{"formula": "MgCr6Sn", "sg": "No. 139", "xc": "r²SCAN", "density [g/cc]": 6.05, "cohesion energy [eV/atom]": 3.20, "DOS at the Fermi level [per eV per atom]": 0.307}
{"formula": "Au3SeF", "sg": "No. 51", "xc": "r2SCAN+rVV10", "density [g/cc]": 9.21, "energy above the convex hull of competing phases [meV per atom]": 331, "cohesion energy [eV/atom]": 3.16}
{"formula": "InZrSbO6", "sg": "No. 182", "xc": "r2SCAN+rVV10", "density [g/cc]": 6.30, "energy above the convex hull of competing phases [meV per atom]": 175, "cohesion energy [eV/atom]": 5.45}
{"formula": "Sc2GeS5", "sg": "No. 65", "xc": "r2SCAN+rVV10", "density [g/cc]": 3.09, "energy above the convex hull of competing phases [meV per atom]": 23, "cohesion energy [eV/atom]": 5.00}
{"formula": "In2Ge", "sg": "No. 164", "xc": "r²SCAN", "density [g/cc]": 6.68, "cohesion energy [eV/atom]": 2.79, "DOS at the Fermi level [per eV per atom]": 0.39}
{"formula": "In3Te4Br", "sg": "No. 5", "xc": "r2SCAN+rVV10", "density [g/cc]": 5.35, "energy above the convex hull of competing phases [meV per atom]": 52, "cohesion energy [eV/atom]": 2.90}
{"formula": "Ga2HfO5", "sg": "No. 10", "xc": "r²SCAN", "density [g/cc]": 6.94, "energy above the convex hull of competing phases [meV per atom]": 42, "cohesion energy [eV/atom]": 5.97}
{"formula": "La2Mg3N4", "sg": "No. 11", "xc": "r²SCAN", "density [g/cc]": 4.90, "energy above the convex hull of competing phases [meV per atom]": 87, "cohesion energy [eV/atom]": 4.68}